{"compound": "amorphous phase of In-Ga-Zn-O with 5:1:3 cation stoichiometry", "system": "Zn atom (neighbours O at 1.88, 1.97, 1.98 and 1.99 Å; nearest metal Zn at 3.03 Å), pristine, quenched model 5", "method": "HSE06 ΔSCF on r2SCAN geometries", "remark": "not checked against measurements; a learned potential made the glass", "core-level Zn 2p binding-energy shift (relative to its element's mean in the defect-free film) [eV]": -0.13}
{"compound": "amorphous phase of In-Ga-Zn-O with 2:3:1 cation stoichiometry", "system": "Zn atom (neighbours O at 1.95, 1.96, 1.99 and 2.05 Å; nearest metal Ga at 2.99 Å), pristine, quenched model 7", "method": "LAK ΔSCF on r2SCAN geometries", "remark": "not checked against measurements; a learned potential made the glass", "core-level Zn 2p binding-energy shift (relative to its element's mean in the defect-free film) [eV]": -0.08}